{"formula": "monoclinic In7Ir9S24", "sg": "C2/m, No. 12", "xc": "r²SCAN+rVV10", "density ρ [g cm⁻³]": 6.71, "decomposition energy ΔE_d (compound minus competing phases) [meV per atom]": 38, "E_coh [eV per atom]": 4.58}
{"formula": "rhombohedral BiCuO2", "sg": "R-3m, No. 166", "xc": "r²SCAN+U", "density ρ [g cm⁻³]": 7.34, "decomposition energy ΔE_d (compound minus competing phases) [meV per atom]": 129}
{"formula": "trigonal Fe3GaAsTe3", "sg": "P-3m1, No. 164", "xc": "r²SCAN", "density ρ [g cm⁻³]": 6.22, "decomposition energy ΔE_d (compound minus competing phases) [meV per atom]": 73, "E_coh [eV per atom]": 3.46, "electronic DOS g(E_F) [per eV per atom]": 0.24}
{"formula": "Pd3SnO8", "sg": "P2/m", "xc": "r²SCAN", "density ρ [g cm⁻³]": 6.42, "decomposition energy ΔE_d (compound minus competing phases) [meV per atom]": 49, "E_coh [eV per atom]": 3.95}